Within r2SCAN+rVV10, RbKCa4Cl10 (rubidium potassium calcium chloride) (C2/m) is found to have a magnetic moment per atom of 0.0 μB per atom. Within DFT-r2SCAN, Rh3Te8 (rhodium telluride) (R-3) is found to have a magnetic moment per atom of 0.0 μB per atom. Within DFT-r2SCAN, Sc2SnO2 (I4/mmm) is found to have a magnetic moment per atom of 0.0 μB per atom. Within DFT-r2SCAN, Hf4Ta2Sn3C4 (P63/mmc) is found to have a magnetic moment per atom of 0.0 μB per atom. Within r2SCAN0, PbZn6Pd7F42 (lead zinc palladium fluoride) (R-3) is found to have a magnetic moment per atom of 0.0 μB per atom. Within DFT-r2SCAN, C3 O2 Zr4 (R-3m) is found to have a magnetic moment per atom of 0.0 μB per atom. AgRhS2 (silver rhodium sulfide) (R3m) was studied in DFT-HSE06, where its magnetic moment per atom equals 0.0 μB per atom. Ba1 Co5 F24 Mn3 Pb3 (P1) was studied in DFT-HSE06, where its magnetic moment per atom equals 0.1 μB per atom. RaS (radium sulfide) (Cmcm) was studied in HSE06+D3, where its magnetic moment per atom equals 0.0 μB per atom. Hg2Ta2O7 (mercury tantalum oxide) (C2/c) was studied in DFT-HSE06, where its magnetic moment per atom equals 0.0 μB per atom. Within DFT-r2SCAN, CaPd2B (calcium palladium boride) (P6_222) is found to have a magnetic moment per atom of 0.0 μB per atom. Cu5 S7 Sb1 Si1 (P1) was studied in DFT-r2SCAN, where its magnetic moment per atom equals 0.0 μB per atom. Within DFT-r2SCAN, BaHf15O31 (P1) is found to have a magnetic moment per atom of 0.0 μB per atom. Bi2 C6 Ti9 (Cm) was studied in DFT-r2SCAN (remark: the magnetic order is undecided), where its magnetic moment per atom equals 0.1 μB per atom. Ge1 Lu1 O3 (P4_12_12) was studied in DFT-r2SCAN, where its magnetic moment per atom equals 0.0 μB per atom. Within r2SCAN+rVV10, C1 Sb1 Th2 (R-3m) is found to have a magnetic moment per atom of 0.0 μB per atom. Within DFT-r2SCAN, the V-Al compound VAl (P4/mmm) is found to have a magnetic moment per atom of 0.0 μB per atom. Ca4TiN4 (P-43m) was studied in HSEsol, where its magnetic moment per atom equals 0.0 μB per atom. Within DFT-r2SCAN, As2 C5 Zr6 (R-3m) is found to have a magnetic moment per atom of 0.0 μB per atom. Si6P2S9 (C2) was studied in DFT-HSE06, where its magnetic moment per atom equals 0.0 μB per atom. LiTlZn14S16 (lithium thallium zinc sulfide) (P3m1) was studied in r2SCANh, where its magnetic moment per atom equals 0.0 μB per atom. half-Heusler MgNiSb was studied in r2SCAN+rVV10, where its magnetic moment per atom equals 0.0 μB per atom. Within r2SCAN+U+rVV10, Ag3Co3MnO8 (P2/m) (remark: the magnetic order is undecided) is found to have a magnetic moment per atom of 0.2 μB per atom. the Co-Au-Al compound Co5Au2Al6 (I4/mmm) was studied in DFT-r2SCAN, where its magnetic moment per atom equals 0.1 μB per atom. Within DFT-r2SCAN, B8 Cd1 Hg1 Pb1 Zr5 (P3m1) is found to have a magnetic moment per atom of 0.0 μB per atom. Within DFT-r2SCAN, Li5MnN2 (lithium manganese nitride) (Pmmm) is found to have a magnetic moment per atom of 0.0 μB per atom. Li4 O22 Po1 Ta7 (R3) was studied in r2SCANh, where its magnetic moment per atom equals 0.0 μB per atom. CsSrI3 (cesium strontium iodide) (Cmcm) was studied in DFT-r2SCAN, where its magnetic moment per atom equals 0.0 μB per atom. B4 Na1 Sb2 Sc3 (P-3m1) was studied in DFT-r2SCAN, where its magnetic moment per atom equals 0.0 μB per atom. Within DFT-PBEsol, La3AuN (Cmcm) is found to have a magnetic moment per atom of 0.0 μB per atom. Ba5 C2 Hf3 O10 (Pmma) was studied in DFT-r2SCAN, where its magnetic moment per atom equals 0.0 μB per atom. Within DFT-r2SCAN, Al14 Co8 In1 Ru8 Sc1 (P-4m2) is found to have a magnetic moment per atom of 0.0 μB per atom.